Computed values

* MgEu4Pt [F-43m, no. 216]: PBE+U formation energy from the elements -0.4 eV atom⁻¹
* Zr3Sn3N8 [R-3m, no. 166]: DFT (PBE) formation energy from the elements -0.6 eV atom⁻¹
* GeBiGaSe4 [I-4m2, no. 119]: r2SCAN meta-GGA (remark: doubtful: it includes the strain energy of another functional's geometry) formation energy from the elements -0.2 eV atom⁻¹
* Mo2SSe2Te [P3m1], P3m1 order with 4% unlike pairs: DFT-LDA (remark: doubtful: it includes the strain energy of another functional's geometry) formation energy from the elements -0.7 eV atom⁻¹
* ReMoSTe3 [P3m1]: r2SCAN meta-GGA (remark: doubtful: it includes the strain energy of another functional's geometry) formation energy from the elements -0.1 eV atom⁻¹
* HfNbN2 [P-6m2, no. 187]: DFT-LDA formation energy from the elements -1.7 eV atom⁻¹
* AlSbO4 [P3121, no. 152]: LAK (remark: doubtful: it includes the strain energy of another functional's geometry) formation energy from the elements -2.2 eV atom⁻¹
* ordered Sn0.25Ge0.75S [Cmmm, no. 65]: DFT (PBEsol) formation energy from the elements -0.3 eV atom⁻¹
* Ca2SrSnF8 [P4mm, no. 99]: PBE+D3(BJ) formation energy from the elements -3.3 eV atom⁻¹
* HfZr5N6 [P-6m2, no. 187]: PET-OMAD-S (machine-learned potential) formation energy from the elements -1.9 eV atom⁻¹
* ordered Mg0.125Cd0.875O [R3m, no. 160]: PBEsol+D3 formation energy from the elements -1.4 eV atom⁻¹
* GaInO3 [Cm, no. 8]: r2SCAN+D3(BJ) formation energy from the elements -1.9 eV atom⁻¹